Simulation summary

Y2MgTe4 (space group Fd-3m) by the study of doping limits (r2SCAN+rVV10, against HSE06's band edges) -> n-type pinning energy below the CBM -0.747 eV, VBM-referenced Fermi energy at the hole-doping limit 0.01 eV
spinel Lu₂MgSe₄ by the study of doping limits (r2SCAN+rVV10, against HSE06's band edges) -> n-type pinning energy below the CBM -0.57 eV, VBM-referenced Fermi energy at the hole-doping limit 0.06 eV
monoclinic MnP₄ (space group Cc, monoclinic) by the study of doping limits (r2SCAN, against HSE06's band edges) -> n-type pinning energy below the CBM -0.32 eV, VBM-referenced Fermi energy at the hole-doping limit -0.48 eV
orthorhombic ZnSiN₂ by the study of doping limits (r2SCAN, against HSE06's band edges) -> n-type pinning energy below the CBM 0.75 eV, VBM-referenced Fermi energy at the hole-doping limit 1.45 eV, higher of the two doping limits, each measured into the gap from its band edge 1.45 eV
magnesite (MgCO₃) (space group R3̄c, rhombohedral) by the study of doping limits (r2SCAN, against HSE06's band edges) -> n-type pinning energy below the CBM 1.86 eV, VBM-referenced Fermi energy at the hole-doping limit 0.53 eV
spinel CdIn₂Se₄ by the study of doping limits (r2SCAN+rVV10, against HSE06's band edges) -> n-type pinning energy below the CBM -0.74 eV, VBM-referenced Fermi energy at the hole-doping limit 0.79 eV
TlSmW2O8 (space group C2/c) by the study of doping limits (r2SCAN, against HSE06's band edges) -> n-type pinning energy below the CBM 0.51 eV, VBM-referenced Fermi energy at the hole-doping limit 1.18 eV
rhombohedral BaAg₆F₁₂ (space group R3̄m, rhombohedral) by the study of doping limits (r2SCAN, against HSE06's band edges) -> n-type pinning energy below the CBM -0.53 eV, VBM-referenced Fermi energy at the hole-doping limit -0.14 eV, lesser of the p-type doping limit above EV and the n-type doping limit below EC -0.53 eV
tetragonal Sr₂Zn₃As₂O₂ (space group I4/mmm, tetragonal) by the study of doping limits (r2SCAN, against HSE06's band edges) -> n-type pinning energy below the CBM 0.41 eV, VBM-referenced Fermi energy at the hole-doping limit 0.05 eV, lesser of the p-type doping limit above EV and the n-type doping limit below EC 0.05 eV
tetragonal Cu₄TiS₄ (space group I4̄2m, tetragonal) by the study of doping limits (r2SCAN+rVV10, against HSE06's band edges) -> n-type pinning energy below the CBM 0.82 eV, VBM-referenced Fermi energy at the hole-doping limit -0.07 eV
Sr2GeSe4 (space group Ama2) by the study of doping limits (r2SCAN, against HSE06's band edges) -> n-type pinning energy below the CBM 0.81 eV
monoclinic HgCd₂S₃ (space group Cc, monoclinic) by the study of doping limits (r2SCAN+rVV10, against HSE06's band edges) -> n-type pinning energy below the CBM -0.50 eV, VBM-referenced Fermi energy at the hole-doping limit 0.18 eV
rhombohedral ordered Mg₀.₅Cd₀.₅Po (space group R3m, rhombohedral) by the study of doping limits (r2SCAN, against HSE06's band edges) -> n-type pinning energy below the CBM -0.87 eV, VBM-referenced Fermi energy at the hole-doping limit 0.14 eV
rosiaite-type PbSb₂O₆ by the study of doping limits (r2SCAN, against HSE06's band edges) -> n-type pinning energy below the CBM -0.29 eV, VBM-referenced Fermi energy at the hole-doping limit 0.10 eV
tetragonal PbSnTe₂ (space group P4/mmm, tetragonal) by the study of doping limits (r2SCAN+rVV10, against HSE06's band edges) -> n-type pinning energy below the CBM 0.378 eV, VBM-referenced Fermi energy at the hole-doping limit -0.83 eV
monoclinic Sn₃SiO₅ (space group P2₁, monoclinic) by the study of doping limits (r2SCAN, against HSE06's band edges) -> n-type pinning energy below the CBM 1.05 eV, VBM-referenced Fermi energy at the hole-doping limit 0.55 eV